Calculated properties

## orthorhombic Sn₆Nb₆Y in Immm, No. 71
r2SCAN results
mean Bader basin volume (Y): 16.6 Å³
mean Bader basin volume (Nb): 17.6 Å³
mean Bader basin volume (Sn): 25.9 Å³

## Ag9In2Ga in P4/mmm
r2SCAN results
electrons per atom (filled shells, Ag 4d): 9.8
band centre from the Fermi level (filled shells, Ag 4d): -5.12 eV
electrons per atom (filled shells, In 5s): 1.4
band centre from the Fermi level (filled shells, In 5s): -6.00 eV
electrons per atom (filled shells, In 5p): 2.5
band centre from the Fermi level (filled shells, In 5p): -3.40 eV

## monoclinic FrCl₅ in C2/m, No. 12
r²SCAN+rVV10 results
electron mass (at 16° from the normal to the bc plane): 0.20 m_e
electron mass (along b): 9.8 m_e
electron mass (at 16° from c): 10 m_e

## orthorhombic Mo₃B in Cmcm, No. 63
r2SCAN results
interband ε2 (3 eV): 25
interband ε2 (5 eV): 14

## Cu8SnS8 in P-4m2, 119Sn Mössbauer spectrum
r2SCAN results
isomer shift against CaSnO3 or SnO2 (Sn): 1.65 mm/s
quadrupole splitting (Sn): 0.03 mm/s

## tetragonal GaZrSc₂C in P4/mmm, No. 123
r2SCAN results
mean Bader basin volume (Sc): 11.6 Å³
mean Bader basin volume (Zr): 16.5 Å³
mean Bader basin volume (Ga): 33.3 Å³
mean Bader basin volume (C): 16.3 Å³

## V5Mo4Ni in P4/mmm
r2SCAN results
interband ε2 (0.5 eV): 142
interband ε2 (0.75 eV): 78
interband ε2 (1 eV): 64
interband ε2 (1.25 eV): 43
interband ε2 (1.5 eV): 33
interband ε2 (2 eV): 27

## monoclinic Cu₂NiMg₈ in C2/m, No. 12
r2SCAN results
formation energy: -0.02 eV per atom

## orthorhombic C₄H₂ClN₃O₂ in Pna2₁, No. 33
HSE06 results
calculated least direct gap: 4.03 eV
calculated band gap with spin-orbit coupling: 3.97 eV

## orthorhombic W₃NbTe₆Se₂ in Pmm2, No. 25
r²SCAN+rVV10 results
colour CIELAB (L*): 71
colour CIELAB (a*): -1
colour CIELAB (b*): 3
colour CIELAB (C*): 4

## CuMnTe4 in P21/c
r²SCAN+rVV10 results
magnetisation: 0.32 T
spin polarisation at Fermi level: 75 %

## hexagonal InCuY in P6₃/mmc, No. 194
r2SCAN results
nearest neighbours (Cu–In): 2.65 Å
nearest neighbours (Y–Cu): 3.19 Å

## Cs2CaEuSb2 in P-4m2
r²SCAN+rVV10 results
electrons per atom (filled shells, Cs 5p): 6.0
band centre from the valence band top (filled shells, Cs 5p): -10.52 eV
electrons per atom (filled shells, Eu 5d): 1.5
electrons per atom (filled shells, Eu 4f): 7.0
band centre from the valence band top (filled shells, Eu 4f): -0.02 eV
electrons per atom (filled shells, Sb 5s): 1.6

## orthorhombic Ti₃Gd₂Ge₄ in Pnma, No. 62
r2SCAN results
states at the Fermi level per eV per atom of its element (Gd 5d): 0.39
states at the Fermi level per eV per atom of its element (Gd 4f): 0.032
states at the Fermi level per eV per atom of its element (Ti 3d): 0.91
states at the Fermi level per eV per atom of its element (Ge 4s): 0.011
states at the Fermi level per eV per atom of its element (Ge 4p): 0.16

## tetragonal CoNb₄As in P4/mcc, No. 124
r2SCAN results
formation energy: -0.31 eV per atom

## monoclinic OsFeTe₄ in P2/m, No. 10
r²SCAN shifted to the HSE06 gap results
refractive index at 589 nm (along b): 4.78
refractive index at 589 nm (at 37° from a): 5.17
refractive index at 589 nm (at 37° from c): 5.39

## orthorhombic PtFe₃ in Cmcm, No. 63
r2SCAN results
wavelength (dip in reflectance): 420 nm
reflectance (dip in reflectance): 50 %

## tetragonal Pt₄MnSr₂Si₃ in P-4m2, No. 115
r2SCAN results
states at the Fermi level per eV per atom of its element (Sr 4d): 0.34
states at the Fermi level per eV per atom of its element (Mn 3d): 0.14
states at the Fermi level per eV per atom of its element (Pt 5d): 0.24
states at the Fermi level per eV per atom of its element (Si 3p): 0.46

## MnFe7(PO4)8 in Pm
r²SCAN+U results
bulk over shear modulus: 1.15
longitudinal sound speed: 5.96 km/s
transverse sound speed: 3.78 km/s
mean sound speed: 4.16 km/s
Debye temperature: 549 K
minimum lattice thermal conductivity: 1.5 W/(m K)

## rhombohedral InCrB₂O₆ in R-3, No. 148
r²SCAN+U shifted to the HSE06 gap results
refractive index at long wavelengths: 1.87
electronic permittivity: 3.50
refractive index at 589 nm: 1.90
birefringence at long wavelengths: 0.092
birefringence at 589 nm: 0.098
Abbe number: 45

## hexagonal GaPd₂Ca in P6₃/mmc, No. 194
r2SCAN results
mean Bader basin volume (Ca): 13.7 Å³
mean Bader basin volume (Pd): 23.0 Å³
mean Bader basin volume (Ga): 17.6 Å³

## hexagonal Ag₂Mg₃La in P6/mmm, No. 191
r2SCAN results
plasma frequency: 3.49 eV
rms Fermi velocity: 4.10 ×10⁵ m/s
resistivity times mean free path: 18.4 ×10⁻¹⁶ Ω m²
lowest plasma frequency: 2.48 eV
highest plasma frequency: 4.92 eV
resistivity times mean free path along best axis: 9.58 ×10⁻¹⁶ Ω m²

## monoclinic NaK₂BAs₂ in C2/m, No. 12
r²SCAN+rVV10 results
electron density of states mass: 1.3 m_e
effective density of conduction states at 300 K: 3.8e+19 per cm³
distance to the next conduction band: 0.24 eV
hole mass: 1.5 m_e
hole density of states mass: 2.1 m_e
effective density of valence states at 300 K: 7.4e+19 per cm³

## trigonal NpMgNaBr₆ in P-31c, No. 163
r²SCAN+U results
magnetic moment: 0.44 μB per atom